DFT results

r2SCAN run on MgZnS2(001) [P-4m2, No. 115] finished: specific surface energy = 0.73 J/m^2